crystal & space group & case & functional & remark & ²⁵Mg isotropic hyperfine coupling constant [MHz] & anisotropic ²⁵Mg hyperfine coupling constant b (A∥ = a + 2b) [MHz] \\
\hline
MgO & Fm-3m & Li on Mg's site next to a vacancy of Mg, charge -1, spin 1, about C2v symmetry, nucleus: Mg with 6 O at 2.02 to 2.20 Å, 2.2 Å from the atom with the most spin, mean of 2 alike & r²SCAN on HSE06 geometries & the isotropic part lacks core polarization & 2.11 & -0.43 \\